KGaO2 [Pbca], (010) surface by r²SCAN → surface energy 1.11 J m-2
delta-Al₃Ni₂, (011̄2) surface plane, without spin polarization by r²SCAN → surface energy 2.02 J m-2
In₁₄PdGe₆S₂₈ [P1̄], (100) surface plane by r²SCAN → surface energy 0.28 J m-2
Ru₃LaB₂ [P6/mmm], (101̄0) surface plane by r²SCAN → surface energy 1.97 J m-2